formula & space group & theory & m$_{e}$* [m₀] \\
\hline
MgSnS$_{2}$ & No. 129 & rVV10 & 0.54 \\